Calculated properties

Calculations on Sb4Te10W3Zr3 [No. 160] with r2SCAN+rVV10 yield a shear modulus μ of 65 GPa and an E of 160 GPa.
With r2SCAN+rVV10, we obtain for BrCl3In3 [No. 221] a ρ of 4.08 g/cc, an E_compound − E_competing phases of 223 meV/atom, an E_coh per atom of 2.75 eV atom⁻¹ and a density of states at the Fermi level of 0.36 per eV per atom.
Calculations on ordered Cs2I0.5Cl0.5 [No. 166] with vdW-DF3-opt2 yield a mean atomic volume of 66.5 Å³/atom.
With a model fitted to full electron-phonon transport (PBEsol, on bands fitted to HSE06's, with spin-orbit coupling), we obtain for LiAl3GeSb2 [Imm2] (carriers: holes) a maximum p-type power factor (direction-averaged, from a model fitted to full matrix elements) of 19 μW/(cm K²).
With DFT (r2SCAN), we obtain for LaPt [No. 63] a shear modulus μ of 21 GPa and an E of 59 GPa.
Calculations on Al2CaS3 [No. 12] with DFT (r2SCAN) yield a calculated smallest direct gap of 2.35 eV.
Calculations on B2Be7Cu [No. 99] with DFT (r2SCAN) yield a magnetization M of 0.00 μB per atom.
Calculations on As5S3Th4 [No. 99] with r2SCAN+rVV10 yield a calculated energy gap of 0.00 eV.
Calculations on the (100) surface plane of GeNb5Sb2 [No. 140] with r2SCAN+rVV10 yield a work function Φ of 4.23 eV.
Calculations on Hf3Te [No. 223] with DFT (r2SCAN) yield a bulk modulus B of 113 GPa.
Calculations on Hg2O16SeSm2W3 [No. 1] with r2SCAN+rVV10 yield a shear modulus μ of 26 GPa and an E of 64 GPa.
Calculations on CuLu [No. 62] with r2SCAN+rVV10, for the best-conducting or the mean polarisation (remark: above a zero of ε1 at 3.77 eV that is too damped to count) yield a lowest plasmon resonance energy (max-conductivity or avg. polarization) of 13.92 eV.